Simulation summary

Compound	System	Functional	Remark	Thermochemical threshold energy at 0 K [eV]
the gas-phase dissociative electron attachment e⁻ + SbS → Sb⁻ + S	-	ωB97M-V//ωB97X-D3(BJ)	not checked against measurements	2.54
gas-phase dissociative electron attachment e⁻ + B(iPr)Cl2 → BCl2⁻ + iPr	-	CCSD(T)//ωB97X-D3(BJ)	not checked against measurements	2.81
the gas-phase dissociative ionization e⁻ + CoF(CO) → Co(CO) + F⁺ + 2 e⁻	-	PBE0-D3(BJ)//ωB97X-D3(BJ)	not checked against measurements	22.92
loss of neutral SnCl₃ on electron ionization of gaseous SnCl₃(OSiH₃) to leave a rearranged SiH₃O⁺ cation and 2 free electrons	-	B2GP-PLYP-D3(BJ)//ωB97X-D3(BJ)	not checked against measurements	9.98
gas-phase electron-impact dissociative ionization e + AsH₃ → AsH₂⁺ + H + 2e	-	PBE0-D3(BJ)//ωB97X-D3(BJ)	-	12.53
fragmentation of the vapor-phase tetrahydrofuran complex GeF₄(C4H8O) on electron capture into F⁻ and GeF₃(C4H8O)	thf: tetrahydrofuran	PBE0-D3(BJ)//ωB97X-D3(BJ)	not checked against measurements	1.86
gas-phase dissociative ionization e⁻ + RuCp → Ru + Cp⁺ + 2 e⁻	-	ωB97M-V//ωB97X-D3(BJ)	not checked against measurements; an atom's spin-orbit lowering may be too small	11.64
the gas-phase ion-pair formation e⁻ + ZnMeI → ZnMe⁺ + I⁻ + e⁻	-	PBE0-D3(BJ)//ωB97X-D3(BJ)	not checked against measurements	7.80
gas-phase dissociative electron attachment e⁻ + BH2(NHtBu) → BH(NHtBu) + H⁻	-	B2GP-PLYP-D3(BJ)//ωB97X-D3(BJ)	not checked against measurements	3.90
gas-phase ion-pair formation e⁻ + SnCl(NMe2) → SnCl⁺ + NMe2⁻ + e⁻	-	PBE0-D3(BJ)//ωB97X-D3(BJ)	not checked against measurements	9.47
the gas-phase dissociative electron attachment e⁻ + Co(CO)3(NO) → Co(CO)3⁻ + NO	-	B2GP-PLYP-D3(BJ)//ωB97X-D3(BJ)	not checked against measurements; the double hybrid and the other functionals disagree	-3.13
the gas-phase dissociative ionization e⁻ + ZrMe4 → ZrMe3 + CH3⁺ + 2 e⁻	-	ωB97M-V//ωB97X-D3(BJ)	not checked against measurements	12.97